1. In₂Sr₂O₂Te₃ [C2/m], using the Sr₂Bi₂O₂Te₃ cell parameters: HISS theoretical minimum direct energy gap 1.490 eV
2. TlLi₂I₃ [P4̄m2], at 1 gigapascals: GGA-PBEsol theoretical minimum direct energy gap 3.049 eV
3. dry ice (carbon dioxide), at 6 gigapascals: DD-RSH-CAM theoretical minimum direct energy gap 12.43 eV
4. ZnLiPSe₄ [I4̄]: rSCAN theoretical minimum direct energy gap 2.415 eV
5. AlGaCaSe₂S₂ [P2₁], +0.8% equibiaxial strain in (010): GGA-PBEsol theoretical minimum direct energy gap 1.279 eV
6. Al₆P₂AsSb₃ [P3m1], (112̄0) plane strained biaxially by +3%, remaining dimensions unchanged: GGA-PBEsol (remark: doubtful: the gap is so narrow that the bands may be crossed or inverted) theoretical minimum direct energy gap 0.099 eV
7. PtHf₂Se₃Te₃ [Cm]: HSE06+D3(BJ) theoretical minimum direct energy gap 0.833 eV
8. InGa2AlSb4 [R3m]: HSE theoretical minimum direct energy gap 0.611 eV
9. YLiSe₂ [I4₁/amd], using the LiYS₂ cell parameters: HSEsol+SOC theoretical minimum direct energy gap 1.733 eV
10. RbAgGaF5 [Pmmm]: HSE theoretical minimum direct energy gap 5.199 eV
11. Al₂CS [P4̄m2]: HSE theoretical minimum direct energy gap 2.297 eV
12. InLiCs₂F₆ [P3̄m1], +2.25% [112̄0]/[0001] shear strain: DD-r²SCANH theoretical minimum direct energy gap 11.21 eV
13. RbIrTe2 [P-3m1]: r²SCANh theoretical minimum direct energy gap 1.919 eV
14. Sr₂SSe [P4/mmm], -1.5% equibiaxial strain in (110): TASK theoretical minimum direct energy gap 3.811 eV
15. InAlLa₂O₆ [P2₁/c]: r²SCAN0+SOC theoretical minimum direct energy gap 7.192 eV
16. AlInP₂ [P3m1], [0001] axis strained uniaxially by -1.5%: M08-SO theoretical minimum direct energy gap 4.318 eV [lab value: Al0.5In0.5P (alloy, F-43m): smallest direct gap = 2.61 eV (film, 6e+17 carriers per cm³, p-type cladding layer in laser structure, photoreflectance)]